Simulation summary

1. SiP₂N₄S (No. 2): r²SCAN atomic volume 14 Å³ per atom
2. Li₂AgAsS₄ (No. 82), light: 520, lifetime: 1, gap: HSE06, bands: semilocal, shift: -0.34: a photovoltaic cell's simulation (drift-diffusion from r2SCAN and HSE06, with an input set by hand) (remark: with an input set by hand) laser power converter efficiency at a wavelength of 520 nm 30.1 %, V_oc under 520 nm laser irradiation 1.70 V, short-circuit current per unit incident power under 520 nm laser illumination 264 mA/W, PV cell fill factor under monochromatic laser light at 520 nm 67 %
3. SnW2Se6 (P312): r2SCAN+rVV10 calculated band-gap energy 0.0 eV
4. Zn₄Ge₅As₆Te (No. 216), start: HSE06: G0W0 from HSE06 with spin-orbit coupling G₀W₀ margin of the topological class 0.28 eV, signed inversion gap at the G0W0 level (negative when bands are inverted) -0.28 eV, lasting inversion energy from one-shot GW -0.28 eV
5. GaGeF7 (Pnna): r2SCAN+rVV10 E_f -2.7 eV atom⁻¹
6. Ti6AlC4 (Cmcm): r²SCAN E_f -0.8 eV atom⁻¹
7. Fe2(S2)(SO4)2·22H2O (P-1): r2SCAN+rVV10 maximum magnetic moment on an individual atom 3.78 μ_B, μ_0M 0.00 T, E(lowest non-FM order) − E(FM) -80 meV per magnetic atom
8. Y₃Hf₃N₇ (No. 63): r2SCAN+rVV10 E_f -2.0 eV atom⁻¹
9. PdOs₂O₆ (No. 71): r²SCAN maximum magnetic moment on an individual atom 0.59 μ_B, μ_0M 0.00 T, E(lowest non-FM order) − E(FM) -23 meV per magnetic atom
10. MnCoGa2 (I4/mmm): r²SCAN ρ 8.04 g/cm3, cohesive energy (E_coh) 3.57 eV atom⁻¹, total DOS at the Fermi energy 0.344 per eV per atom
11. barium pernitride (No. 139): r²SCAN ρ 4.90 g/cm3, cohesive energy (E_coh) 4.55 eV atom⁻¹, total DOS at the Fermi energy 0.085 per eV per atom
12. VSI (No. 12): r2SCAN+rVV10 (remark: the magnetic order is undecided) E(lowest non-FM order) − E(FM) 1 meV per magnetic atom